{"formula": "GaAlSb2", "sg": "P-4m2", "case": "Be on Al's site, an ordered alloy", "xc": "DD-RSH-CAM", "distance from the Be atom to its nearest neighbour, Sb (charge -1) [Å]": 2.46, "displacement of the Be atom from the lattice site (charge -1) [Å]": 0.01}